At the rev-vdW-DF2 level, an adlayer of CH3 on Rh(111) (1.01 nm² cell) shows a Φ at 9.9 adsorbates per nm² of 4.57 eV and an adsorbate Bader charge, averaged over the adlayer, at 9.9 adsorbates/nm² of -0.18 e.

According to rev-vdW-DF2, an adlayer of Me-amd on Ni/Si-terminated NiSi(111) (1.16 nm² cell, Me-amd: N,N'-dimethylacetamidinate) has a Φ at 0.9 adsorbates per nm² of 3.53 eV, an adsorbate Bader charge, averaged over the adlayer, at 0.9 adsorbates/nm² of -0.88 e, a Φ at 1.7 adsorbates per nm² of 2.75 eV, an adsorbate Bader charge, averaged over the adlayer, at 1.7 adsorbates/nm² of -0.82 e, a Φ at 2.6 adsorbates per nm² of 2.37 eV and an adsorbate Bader charge, averaged over the adlayer, at 2.6 adsorbates/nm² of -0.74 e.